DFT results

1. bare Mo(110), Cl atom (in ClMoO2; bonded to Mo) of reacted MoO2Cl2 (split into ClMo (on Mo), 2 × O (on Mo) and Cl (on Mo)), coverage 0.89 per nm²: r2SCAN ΔSCF on r2SCAN+rVV10 geometries (remark: not checked against measurements; other products may be lower) initial-state contribution to the Cl 2p3/2 core-level shift relative to Cl bonded to Mo in gas-phase MoO₂Cl₂, with the work function of the adsorbate-free surface added -1.79 eV
2. bare (110) face of InP, Cl atom (in ClMoO2; bonded to Mo) of the adsorbed product of the step MoO2Cl2 → MoO2Cl* + Cl*, surface coverage 0.68 nm⁻²: r2SCAN ΔSCF on r2SCAN+rVV10 geometries (remark: not checked against measurements; the product may have lower forms) initial-state Cl 2p3/2 chemical shift referenced to Mo-bonded Cl in the free MoO₂Cl₂ molecule -0.09 eV
3. amorphous Si3N4 with 4.3 NH2 and 4.3 NH per nm², Cl atom (bonded to Cl, and to N of the surface) of intact adsorbed Cl2, coverage 0.86 per nm²: r2SCAN ΔSCF on r2SCAN+rVV10 geometries (remark: not checked against measurements; one small patch, and a learned potential made the glass; the surface is metastable, as it has a lower form) initial-state term of ΔEB(Cl 2p3/2) relative to Cl bonded to Cl in gaseous Cl₂ -1.81 eV
4. bare NiSi(010), in the setting Pnma, whose b is the shortest axis, Cl atom (bonded to W) of intact adsorbed WOCl4, coverage 0.89 per nm²: r2SCAN ΔSCF on r2SCAN+rVV10 geometries (remark: not checked against measurements; the thin slab distorts; the surface is metastable, as it has a lower form; at best metastable, as a reacted form is lower) initial-state contribution to the Cl 2p3/2 core-level shift relative to Cl bonded to W in gas-phase WOCl₄, with the work function of the adsorbate-free surface added -1.37 eV
5. hydroxylated monoclinic HfO₂ (-111) facet with 2.3 terminal OH and 2.3 μ-OH groups per nm², Cl atom (bonded to Cl; accepting an H bond from O) of intact adsorbed Cl2, surface coverage 0.76 nm⁻²: r2SCAN ΔSCF on r2SCAN+rVV10 geometries (remark: not checked against measurements) initial-state term of ΔEB(Cl 2p3/2) relative to Cl bonded to Cl in gaseous Cl₂ -0.96 eV
6. surface-hydroxylated m-ZrO₂(-111) (4.5 OH_br/nm²), Cl atom (in ClF; bonded to F, and to 2 O of the surface) of reacted ClF3 (split into ClF (on O) and 2 × F (on Zr)), surface coverage 0.75 nm⁻²: r2SCAN ΔSCF on r2SCAN+rVV10 geometries (remark: not checked against measurements; other products may be lower) Cl 2p3/2 initial-state shift vs. Cl bound to 3 F in ClF₃(g) -2.14 eV
7. bare Cu(111) surface, Cl atom (in Cl3MoO; bonded to Mo) of reacted MoOCl4 (split into Cl3MoO (on Cu) and Cl (on Cu)), surface coverage 1.14 nm⁻²: r2SCAN ΔSCF on r2SCAN+rVV10 geometries (remark: not checked against measurements; other products may be lower) initial-state contribution to the Cl 2p3/2 core-level shift relative to Cl bonded to Mo in gas-phase MoOCl₄, with the work function of the adsorbate-free surface added -1.34 eV